At the r²SCAN+rVV10 level, v$_{Mo}$[0] in 2H-molybdenum disulphide (space group P6$_{3}$/mmc) (24-atom cell) shows a calculated energy gap between occupied and unoccupied states of 0.000 eV.
According to PW91, v$_{Si}$[0] (site 8 of 9) in trigonal Ge$_{2}$Si$_{9}$C (space group P3m1) (48-atom cell) has a calculated energy gap between occupied and unoccupied states of 0.000 eV.
At the optB86b-vdW level, In$_{Si}$ (site 3 of 3) in trigonal SnSiGe$_{2}$ (space group P3m1) (1 in 9) shows a calculated energy gap between occupied and unoccupied states of 0.000 eV.
At the HSEsol level, a neutral vanadium-on-magnesium antisite (site 1 of 2) in tetragonal Mg$_{2}$GaVP$_{4}$ (space group I$\bar{4}$) (32-atom cell) shows a calculated energy gap between occupied and unoccupied states of 0.000 eV, a total spin moment per cell of 3 μ_B and a maximum atom-resolved spin moment of 1.662 μ_B.
At the mBJ level, Ti substituting for Nb in ScNbSi2 (space group Pmn21) (under -2.4% of biaxial strain in the (010) plane (on the ordered crystal's own axes), 12.5% Ti) shows a calculated energy gap between occupied and unoccupied states of 0.000 eV.
At the GFN1-xTB (tight binding) level, Ga$_{Si}$ (site 7 of 13) in monoclinic Ge$_{3}$Si$_{13}$ (space group Pm) (7.69% Ga) shows a calculated energy gap between occupied and unoccupied states of 0.000 eV.
According to DFT-PBE, N$_{Ge}$ in germanium (6.25% N) has a calculated energy gap between occupied and unoccupied states of 0.000 eV.
At the DFT-PBEsol level, Pb$_{Te}$[0] in rhombohedral PbCdSeTe (space group R3m) (28-atom cell) shows a calculated energy gap between occupied and unoccupied states of 0.000 eV.
At the DFT-r2SCAN level, Al$_{As}$[0] in trigonal Ga$_{2}$AlAsSb$_{2}$ (space group P3m1) (24-atom cell) shows a calculated energy gap between occupied and unoccupied states of 0.000 eV.
According to HSE06@PBE, N$_{O}$ (site 4 of 4) in orthorhombic magnesium tantalate (space group Pmn2$_{1}$) (1 in 24) has a calculated energy gap between occupied and unoccupied states of 2.045 eV, a total spin moment per cell of 1 μ_B and a maximum atom-resolved spin moment of 0.256 μ_B.
According to DFT-r2SCAN, P$_{In}$[0] (site 5 of 5) in monoclinic In$_{5}$P$_{3}$Sb$_{2}$ (space group Cm) (30-atom cell) has a calculated energy gap between occupied and unoccupied states of 0.000 eV.
According to DFT-PBE, a neutral Li interstitial in Bi2Te3 (space group R-3m) (under +1% of biaxial strain in the (0001) plane, 35-atom cell) has a calculated energy gap between occupied and unoccupied states of 0.000 eV.
According to r²SCAN+D3(BJ), hexagonal WMoS$_{2}$Te$_{2}$ (space group P$\bar{6}$m2) has a calculated energy gap between occupied and unoccupied states of 0.000 eV.
At the DFT-PBE level, Sc$_{Ca}$ (site 1 of 2) in monoclinic Ca$_{3}$MnO$_{4}$ (space group C2/m) (under +0.5% of biaxial strain in the (010) plane ({110} on the underlying cubic axes), 16.7% Sc) shows a calculated energy gap between occupied and unoccupied states of 0.000 eV.
At the DFT-PBEsol level, Cd$_{In}$ (next to 2 As and 2 Sb) in orthorhombic In$_{4}$AsSb$_{3}$ (space group Amm2) (6.25% Cd) shows a calculated energy gap between occupied and unoccupied states of 0.000 eV.
At the PBEsol+D3 level, Sb$_{Cd}$[0] in tetragonal KCdSb (space group P4/nmm) (24-atom cell) shows a calculated energy gap between occupied and unoccupied states of 0.000 eV.
According to BLYP, monoclinic In$_{5}$As$_{2}$Sb$_{3}$ (space group Cm) has a calculated energy gap between occupied and unoccupied states of 0.000 eV.
At the DFT-PBE level, Sb$_{Ge}$ (site 3 of 6) in monoclinic Ge$_{6}$Si (space group C2/m) (1 in 36) shows a calculated energy gap between occupied and unoccupied states of 0.000 eV.
According to DFT-PBE, N$_{i}$[0] in marcasite-type ruthenium diarsenide (space group Pnnm) (24-atom cell) (remark: doubtful: the moment doesn't fit the electron count, so bands are partly filled on this k-mesh) has a calculated energy gap between occupied and unoccupied states of 0.000 eV.
At the rVV10 level, a neutral S vacancy in Mo2SSe3 (space group P3m1) (24-atom cell) shows a calculated energy gap between occupied and unoccupied states of 0.105 eV.
According to RPBE, cubic Pb$_{4}$Se$_{3}$S (space group Pm$\bar{3}$m) has a calculated energy gap between occupied and unoccupied states of 0.193 eV.
According to HSE03, Mn substituting for Zn in MgZnO2 (space group R3m) (1 in 7) has a calculated energy gap between occupied and unoccupied states of 2.129 eV, a total spin moment per cell of 5 μ_B and a maximum atom-resolved spin moment of 4.477 μ_B.
According to DFT-HSE06, a neutral Te vacancy (site 6 of 6) in SnGe2Sb6S3Te9 (space group Cm) (42-atom cell) has a calculated energy gap between occupied and unoccupied states of 0.109 eV.
According to DFT-PBEsol, tetragonal InGaSb$_{2}$ (space group P$\bar{4}$m2) has a calculated energy gap between occupied and unoccupied states of 0.000 eV.